Relaxed structures from a DFT study of these cases:
- cleavage on the (111) plane of CdS (F-43m)
- the (111) surface of CdS (F-43m)

They can include metastable forms, forms that only their symmetry keeps from distorting, and reference structures, such as a clean host or a free molecule. Many lattices were held, and may come from another functional. Learned potentials proposed many of the starting structures, and made any amorphous part.

A slab (6 Cd and 6 S atoms), relaxed in r2SCAN with the first 4 atoms held:
12
Lattice="4.1546 0 0 2.0773 3.598 0 0 0 30.3" pbc="T T F"
S 0 0 13.034
Cd 2.077 1.199 13.882
S 2.077 1.199 16.427
Cd 4.155 2.399 17.275
S 2.077 1.199 6.264
Cd 4.155 2.399 7.016
S 4.155 2.399 9.656
Cd 0 0 10.415
S 4.155 2.399 19.894
Cd 0 0 20.66
S 0 0 23.335
Cd 2.077 1.199 23.916

A slab (6 Cd and 6 S atoms), relaxed in r2SCAN with the first 4 atoms held:
12
Lattice="4.1546 0 0 2.0773 3.598 0 0 0 30.3" pbc="T T F"
S 0.004 0 13.034
Cd 2.081 1.199 13.882
S 2.081 1.199 16.427
Cd 4.158 2.398 17.275
S 0.011 0.004 6.289
Cd 4.165 2.403 7.04
S 4.16 2.399 9.672
Cd 0.006 0.001 10.417
S 4.153 2.395 19.888
Cd 2.077 3.596 20.65
S 2.079 3.597 23.319
Cd 2.079 1.198 23.903

A slab (24 Cd and 24 S atoms), relaxed in r2SCAN with the first 16 atoms held:
48
Lattice="8.3091 0 0 4.1546 7.1959 0 0 0 30.3" pbc="T T F"
S 0.003 0 13.034
S 4.158 0 13.034
S 2.081 3.598 13.034
S 6.235 3.598 13.034
Cd 2.081 1.199 13.882
Cd 6.235 1.199 13.882
Cd 4.158 4.797 13.882
Cd 8.313 4.797 13.882
S 2.081 1.199 16.427
S 6.235 1.199 16.427
S 4.158 4.797 16.427
S 8.313 4.797 16.427
Cd 4.158 2.399 17.275
Cd 8.313 2.399 17.275
Cd 6.235 5.997 17.275
Cd 10.39 5.997 17.275
S 2.081 3.587 6.288
S 6.235 3.587 6.288
S 4.158 7.185 6.288
S 8.313 7.185 6.288
Cd 4.158 2.388 7.042
Cd 8.313 2.388 7.042
Cd 6.235 5.986 7.042
Cd 10.39 5.986 7.042
S 4.158 2.392 9.672
S 8.313 2.392 9.672
S 6.235 5.99 9.672
S 10.39 5.99 9.672
Cd 2.081 3.591 10.419
Cd 6.235 3.591 10.419
Cd 4.158 7.189 10.419
Cd 8.313 7.189 10.419
S 4.158 2.402 19.889
S 8.313 2.402 19.889
S 6.235 6 19.889
S 10.39 6 19.889
Cd 0.003 0.003 20.655
Cd 4.158 0.003 20.655
Cd 2.081 3.601 20.655
Cd 6.235 3.601 20.655
S 4.158 0.013 23.32
S 8.313 0.013 23.32
S 6.235 3.611 23.32
S 10.39 3.611 23.32
Cd 2.081 1.213 23.907
Cd 6.235 1.213 23.907
Cd 4.158 4.811 23.907
Cd 8.313 4.811 23.907

A slab (24 Cd and 24 S atoms), relaxed in r2SCAN with the first 12 atoms held:
48
Lattice="8.3091 0 0 4.1546 7.1959 0 0 0 32.9" pbc="T T F"
Cd 2.078 1.2 13.882
Cd 6.232 1.2 13.882
Cd 4.155 4.798 13.882
Cd 8.31 4.798 13.882
S 2.078 1.2 16.427
S 6.232 1.2 16.427
S 4.155 4.798 16.427
S 8.31 4.798 16.427
Cd 4.155 2.399 17.275
Cd 8.31 2.399 17.275
Cd 6.232 5.997 17.275
Cd 10.387 5.997 17.275
S 6.232 3.663 6.139
S 4.211 7.164 6.139
S 8.254 7.164 6.139
Cd 4.568 2.16 7.133
Cd 7.897 2.16 7.133
Cd 6.232 5.997 7.131
Cd 10.387 6.474 7.133
S 4.152 2.401 9.625
S 8.313 2.401 9.625
S 10.387 5.993 9.625
S 6.232 5.997 9.695
Cd 2.078 3.598 10.481
Cd 6.232 3.606 10.498
Cd 4.162 7.192 10.498
Cd 8.303 7.192 10.498
S 4.16 0.003 13.04
S 8.305 0.003 13.04
S 2.078 3.598 13.016
S 6.232 3.593 13.04
S 4.066 2.45 19.835
S 8.399 2.45 19.835
S 10.387 5.894 19.835
S 6.232 5.997 19.766
Cd 4.169 0.009 20.512
Cd 8.296 0.009 20.512
Cd 6.232 3.582 20.512
Cd 2.078 3.598 21.1
S 6.232 3.607 23.041
S 4.163 7.192 23.041
S 8.302 7.192 23.041
Cd 6.232 1.2 23.276
S 2.078 3.598 23.741
Cd 2.078 0.937 24.264
Cd 4.383 4.929 24.264
Cd 8.082 4.929 24.264
S 6.232 5.997 25.743

A slab (24 Cd and 24 S atoms), relaxed in r2SCAN with the first 16 atoms held:
48
Lattice="8.3091 0 0 4.1546 7.1959 0 0 0 30.3" pbc="T T F"
S 0 0 13.034
S 4.155 0 13.034
S 2.077 3.598 13.034
S 6.232 3.598 13.034
Cd 2.077 1.199 13.882
Cd 6.232 1.199 13.882
Cd 4.155 4.797 13.882
Cd 8.309 4.797 13.882
S 2.077 1.199 16.427
S 6.232 1.199 16.427
S 4.155 4.797 16.427
S 8.309 4.797 16.427
Cd 4.155 2.399 17.275
Cd 8.309 2.399 17.275
Cd 6.232 5.997 17.275
Cd 10.386 5.997 17.275
S 3.634 0.187 6
S 2.717 2.096 5.998
S 12.212 6.874 6.135
S 6.701 3.576 6.166
Cd 8.543 2.008 6.993
Cd 6.021 5.846 7.072
Cd 10.029 6.854 7.224
Cd 4.687 2.871 7.305
S 8.372 2.33 9.585
S 6.176 5.964 9.644
S 10.281 6.005 9.611
S 4.222 2.419 9.717
Cd 2.071 3.577 10.473
Cd 6.363 3.583 10.505
Cd 8.214 7.178 10.508
Cd 12.406 7.155 10.49
S 4.16 2.412 19.834
S 8.314 2.392 19.778
S 6.218 5.982 19.833
S 10.407 5.98 19.833
Cd 8.313 7.189 20.612
Cd 8.311 0.044 20.719
Cd 6.281 3.568 20.717
Cd 10.348 3.566 20.718
S 8.313 7.189 23.211
S 8.309 0.189 23.261
S 6.411 3.495 23.26
S 10.222 3.488 23.26
Cd 4.163 2.534 23.382
Cd 6.111 5.921 23.384
Cd 10.51 5.915 23.384
Cd 8.313 2.391 25.783

A slab (24 Cd and 24 S atoms), relaxed in r2SCAN with the first 12 atoms held:
48
Lattice="8.3091 0 0 4.1546 7.1959 0 0 0 32.9" pbc="T T F"
S 0 0 15.578
S 4.154 0 15.578
S 2.077 3.598 15.578
S 6.232 3.598 15.578
Cd 2.077 1.199 16.427
Cd 6.232 1.199 16.427
Cd 4.154 4.797 16.427
Cd 8.309 4.797 16.427
S 2.077 1.199 18.971
S 6.232 1.199 18.971
S 4.154 4.797 18.971
S 8.309 4.797 18.971
Cd 2.077 3.598 7.751
S 6.232 1.199 8.645
S 2.078 1.309 8.775
S 4.059 4.742 8.775
S 8.405 4.742 8.775
Cd 6.232 5.996 9.357
Cd 4.317 2.305 9.755
Cd 8.148 2.305 9.754
Cd 10.387 6.183 9.754
S 6.231 5.997 11.987
S 4.163 2.393 12.266
S 8.299 2.393 12.265
S 10.386 6.008 12.265
Cd 10.385 3.598 13.032
Cd 6.231 3.654 13.032
Cd 4.202 7.168 13.034
Cd 8.26 7.168 13.032
Cd 4.153 2.399 19.77
Cd 8.31 2.402 19.831
Cd 6.235 5.995 19.831
Cd 10.383 5.993 19.831
S 4.156 2.398 22.287
S 8.309 2.421 22.386
S 6.252 5.985 22.386
S 10.367 5.985 22.386
Cd 0 0 23.158
Cd 4.154 0.068 23.263
Cd 2.137 3.563 23.261
Cd 6.172 3.564 23.263
S 0.001 -0.001 25.75
S 4.156 0.202 25.797
S 2.254 3.495 25.796
S 6.057 3.496 25.797
Cd 8.31 2.551 25.875
Cd 6.366 5.919 25.874
Cd 10.254 5.919 25.875
